Computed values

HSE gives a hafnium–oxygen divacancy in baddeleyite-type HfO2 (3-coordinate O site, mean O–Hf bond length 2.08 Å, spin-only moments 2 μB (charge +2) and 1 μB (charge +1)) (remark: the host also self-traps holes; from an extrapolated curve; such barriers missed their lab check, and real ones can be far lower) a height of the crossing point above the initial-state minimum in the configuration coordinate diagram, hole capture at q = +1 of 0.07 eV and an activation barrier for capture of a hole at charge +1, Marcus model of 0.09 eV.

r²SCAN gives Si substituting for W in amorphous W64B20N16 (sample mean, one value per site) (remark: not checked against measurements; a learned potential made the glass) a ΔE_sub, reference: bulk Si, bulk W of 0.45 eV.

rev-vdW-DF2 gives solid Cr(thd)2(bipy) (molecular crystal, space group Pbcn, 4 formula units per primitive cell) a mean Cr–O bond distance of 1.969 Å, a mean Cr–N bond distance of 1.992 Å, a closest intermolecular H···H contact of 2.12 Å, a closest intermolecular C···H contact of 2.73 Å and a closest intermolecular C···C contact of 3.46 Å.

r²SCAN gives substitutional Ti on the La site in hexagonal La2O3 (net spin moment: 0 μB for charge +1, 1 μB for charge 0) (remark: the host also self-traps holes; from an extrapolated curve; such barriers missed their lab check, and real ones can be far lower) an activation barrier for capture of a hole at charge 0, Marcus model of 1.27 eV.

RPBE on r2SCAN+rVV10 geometries predicts that a shorted capacitor of polar (Pca21) Hf0.5Zr0.5O2 (001) between Ti-ended TiN(111) electrodes (8 cation planes thick, ordered alloy, rock-salt TiN strained to fit the film, single domain, polarization counted from cubic fluorite, with Si in place of all the outermost cations at its top interface) (remark: not checked against measurements; an interface reacted) has a shift in the average of the top and bottom electron barriers on switching the polarization from down to up of -0.29 eV and a ΔE (P_up state minus P_down state) of -0.01 J/m².

r2SCAN ΔSCF on r2SCAN+rVV10 geometries gives a Cl atom (bonded to Nb, and to Ru of the surface; one of 4 alike) of intact adsorbed NbCl5 on clean RuAl(110) (coverage = 1.00/nm2) (remark: not checked against measurements; at best metastable, as a reacted form is lower) a ΔE_B(Cl 2p3/2) + Φ(adsorbate-free surface), relative to the average over 5 Cl bonded to Nb in gaseous NbCl5 of -2.55 eV, an initial-state part of the Cl 2p3/2 shift (relative to Cl bonded to Nb in gaseous NbCl5, a mean over 5 such atoms, after adding the adsorbate-free surface's work function) of -0.21 eV and a final-state (screening) part of the Cl 2p3/2 shift (relative to Cl bonded to Nb in gaseous NbCl5, a mean over 5 such atoms, after adding the adsorbate-free surface's work function) of -2.34 eV.

harmonic transition-state theory on r2SCAN+rVV10//rev-vdW-DF2 gives Al(CH3)3I* dissociating to Al(CH3)2I* + CH3* on Al/Cu-terminated θ-CuAl2 (101) (remark: the same calculation in rev-vdW-DF2 missed its lab check on barriers) a log10 k_f(200 °C) in s⁻¹ of 2.8, a log10 k_f(300 °C) in s⁻¹ of 4.5 and a log10 k_f(400 °C) in s⁻¹ of 5.7.

GGA-PBEsol gives the band of the symmetric B-Cl stretch of Cl bonded to B and Ru (mixed with the Ru-B stretch of B bonded to two Cl and three Ru; one mode per cell) at the reacting site after the step BCl3 → BCl2* + Cl* on clean Ru(0001) (lateral cell size 1.0 nm²) (remark: the product may have lower forms) an avg. bond length (stretching bonds) of 1.876 Å.

r2SCAN+rVV10 gives the reaction Zn(CH3COO)* + F* → Zn vacancy + ZnF(CH3COO)(g) at a top Zn atom (originally bonded to 5 F) on ZnF2(110) facet (lateral cell area of 1.65 nm²) (remark: not checked against measurements) an E_des of the etch product of 4.53 eV.

r²SCAN predicts that Mg on Si's site next to vanadium (V, which isn't a vacancy) on Si's site in 4H-SiC (space group P63mc) (4H polytype, charge -1, on the Si site with 4 C at 1.88 to 1.89 Å and the Si site with 4 C at 1.89 to 1.90 Å) has a Q_C (Bader, single atom at r = 1.2 Å from the defect centre) of -2.15 e, a Q_C (Bader, single atom at r = 2.1 Å from the defect centre) of -2.40 e, a mean QTAIM charge q(C) of 2 atoms 2.6 Å from the centre of the defect of -2.76 e, a mean QTAIM charge q(Si) of 2 atoms 2.7 Å from the centre of the defect of 2.74 e, a mean QTAIM charge q(C) of 2 atoms 3.1 Å from the centre of the defect of -2.38 e and a Q_C (Bader, single atom at r = 3.5 Å from the defect centre) of -2.74 e.

rev-vdW-DF2//r2SCAN+rVV10 predicts that the removal of one surface atom as PdBr2(g) on Br-covered Pd(111) at a coverage of 5.1 Br atoms/nm², starting from the clean surface (lateral cell area of 0.79 nm²) (remark: not checked against measurements; an upper bound; its electronic state is in doubt; r2SCAN+rVV10's magnetism here may be an artefact) has an E_rem, lowest value among the sites found, any ligands sourced from the surface of 5.55 eV.

harmonic transition-state theory on RPBE//rev-vdW-DF2 predicts that the reaction Al(EtCp)Cl2* → Al(EtCp)Cl* + Cl* on Al-terminated Ni2Al3(10-11) has a log10 k_f(200 °C) in s⁻¹ of 6.9, a log10 k_f(300 °C) in s⁻¹ of 7.7, a log10 k_f(400 °C) in s⁻¹ of 8.3, a log10 of the reverse reaction rate per site in s⁻¹ at unit coverages and 300 °C of 8.2 and a log10 of the reactive sticking coefficient at 300 °C of 0.0.

r2SCAN+rVV10 predicts that wurtzite GaN with In on 8.33% of the cation sites ((0001) film at -3% biaxial strain, one quasi-random Ga44In4N48 cell, uniform polarization reversal through the layered hexagonal structure) has a mean anion shift relative to the cation sublattice of 1.393 Å and a mean effective charge of an anion over its switching displacement of -2.88 e.

r2SCAN ΔSCF on HSE06 geometries predicts that an O atom (bonded to 1 Si at 1.64 Å and 2 In at 2.13 to 2.34 Å; 2.8 Å from the defect's centre; 0.1 Å into the amorphous SiO2 from the interface) at an O vacancy with added NH (charge 0; 1.6 Å into the amorphous InGaZnO4 from the interface) in a stack of amorphous InGaZnO4 capped with amorphous SiO2 (remark: atoms' shifts narrowly missed their lab check; one small model of the interface) has a change in the same atom's O 1s binding energy on introducing the defect of -0.24 eV.

HSE gives substitutional Pd on the Zr site in monoclinic ZrO2 (space group P21/c, #14) (μ_tot(q = +2) = 2 μB, μ_tot(q = +1) = 1 μB, q = +1 in a metastable atomic configuration) (remark: the same atoms are lower as another defect; from an extrapolated curve; such values missed their lab check) a relaxation energy in charge state +2, from the equilibrium geometry of charge state +1 of 0.95 eV and a Huang–Rhys factor S for relaxation in charge state +2 from the geometry of charge state +1 of 27.

r2SCAN+rVV10 gives HfO2 (monoclinic, P21/c) with an Se anion-site fraction of 3.12% (no external stress, supercell composition Hf32O62Se2) (remark: not checked against measurements) an energy relative to the polar orthorhombic Pca2_1 phase of -56.1 meV per formula unit.